Simulation summary

* a free-standing (010) film of 6 cation layers cut from polar orthorhombic (Pca21) HfO2, polar axis c, 2×1 cell, bare, doped with 1 Ti for Hf per 53 Å² cell, dopants in the outermost cation layer at the face with the higher vacuum level before doping: LDA on r2SCAN+rVV10 geometries (remark: the same calculation in r2SCAN+rVV10 missed its lab check) energy of Ti segregation from the film's central layers (negative if exothermic) -0.751 eV per Ti
* free-standing ZrO₂ slab (parent phase: polar orthorhombic Pca21, orientation: (010), cation layers: 6), polarization along c, 2×1 supercell, unpassivated, 1 Ti on Zr sites per 54 Å², in the surface cation layer: r2SCAN on r2SCAN+rVV10 geometries (remark: the same calculation in r2SCAN+rVV10 missed its lab check) energy of Ti segregation from the film's central layers (negative if exothermic) -0.492 eV per Ti